Computed values

| Formula | Theory | hop reaction energy (E_FS − E_IS) [eV] |
|---|---|---|
| Si hopping along O-Si⁴⁺-O at a Si(110)/SiO2 interface, model D (around 25: Si-O-Si 141° and 127°) at -0.1% strain | HSE06 (VASP, on a learned potential's structure, mesh: 2) | 0.850 |
| B hopping along Si⁰-Si¹⁺-O at a thick rough Si(001)/SiO2 interface, model C (entry 45: Si-Si 2.35 Å, Si-O-Si 143°) | hybrid DFT (HSE06) | -1.00 |
| As jump along the Si3+–O–Si4+ linkage in a-SiO2 with one V_O (across site 4, Si–O–Si bond angle of 119°, q = +1) | hybrid DFT (HSE06) | 0.430 |